First-principles data

Q: What does r2SCAN+rVV10 give for Ag2MgGeTe4 (I-4) (temperature: 300)?
A: The c-axis κ_lat at 300 K from first-principles Boltzmann transport (r²SCAN) is 0.81 W/m-K.

Task: estimate the r2SCAN result for Ga2AlN3 (Cmc2_1, #36) (temperature: 300, grain: 20).
Answer: c-axis κ_lat at 300 K from first-principles Boltzmann transport (r²SCAN) 124.67 W/m-K

Task: estimate the r2SCAN result for ZnTiNb2O8 (P2, #3) (temperature: 300).
Answer: c-axis κ_lat at 300 K from first-principles Boltzmann transport (r²SCAN) 4.97 W/m-K

Task: estimate the r2SCAN result for MgZnS2 (I-42d, #122) (temperature: 300, grain: 20).
Answer: c-axis κ_lat at 300 K from first-principles Boltzmann transport (r²SCAN) 15.48 W/m-K

Q: What does r2SCAN+rVV10 give for Cd3Te2S (Cmc2_1, #36) (temperature: 300)?
A: The c-axis κ_lat at 300 K from first-principles Boltzmann transport (r²SCAN) is 3.17 W/m-K.

Q: What does r2SCAN+rVV10 give for Sb2Te2S (R-3m, #166)?
A: The c-axis κ_lat at 300 K from first-principles Boltzmann transport (r²SCAN) is 0.55 W/m-K, the κ-weighted median phonon MFP (r2SCAN, BTE, 300 K) is 16.0 nm, the average LTC at 300 K excluding isotope scattering, from r2SCAN Boltzmann transport calculations is 1.58 W/m-K and the four-phonon scattering rate of heat-carrying phonons normalized to their total rate at 300 K (Boltzmann equation, r2SCAN functional) is 13.6 %.

Q: What does r2SCAN give for GeSeS (I2_12_12_1, #24) (temperature: 300)?
A: The c-axis κ_lat at 300 K from first-principles Boltzmann transport (r²SCAN) is 5.74 W/m-K and the r2SCAN gain in phonon thermal conductivity at 300 K with all elements monoisotopic is 3.3 %.

Task: estimate the r2SCAN result for Y2CSe (P63/mmc) (temperature: 300).
Answer: c-axis κ_lat at 300 K from first-principles Boltzmann transport (r²SCAN) 7.99 W/m-K

Task: estimate the r2SCAN result for YMoB4 (Pbam, #55) (temperature: 300).
Answer: c-axis κ_lat at 300 K from first-principles Boltzmann transport (r²SCAN) 48.65 W/m-K

Q: What does r2SCAN give for Zn2SiTe4 (Pnma, #62) (temperature: 300, grain: 20)?
A: The c-axis κ_lat at 300 K from first-principles Boltzmann transport (r²SCAN) is 1.90 W/m-K.

Q: What does r2SCAN+rVV10 give for kesterite Cu2ZnSiTe4 (temperature: 300)?
A: The c-axis κ_lat at 300 K from first-principles Boltzmann transport (r²SCAN) is 8.46 W/m-K.

Q: What does r2SCAN+rVV10 give for Mg2ZnS3 (Cmc2_1, #36) (temperature: 300)?
A: The c-axis κ_lat at 300 K from first-principles Boltzmann transport (r²SCAN) is 15.56 W/m-K.

Task: estimate the r2SCAN result for ZnGa2GeN4 (Pmn2_1, #31) (temperature: 300).
Answer: c-axis κ_lat at 300 K from first-principles Boltzmann transport (r²SCAN) 98.01 W/m-K

Task: estimate the r2SCAN result for Sc2TiO5 (Cmcm, #63) (temperature: 300).
Answer: c-axis κ_lat at 300 K from first-principles Boltzmann transport (r²SCAN) 9.54 W/m-K

Q: What does r2SCAN+rVV10 give for Ag2MgSiTe4 (I-4, #82) (temperature: 300)?
A: The c-axis κ_lat at 300 K from first-principles Boltzmann transport (r²SCAN) is 0.76 W/m-K.

Task: estimate the r2SCAN+rVV10 result for AgCuZnSiTe4 (I-4, #82) (temperature: 300).
Answer: c-axis κ_lat at 300 K from first-principles Boltzmann transport (r²SCAN) 3.01 W/m-K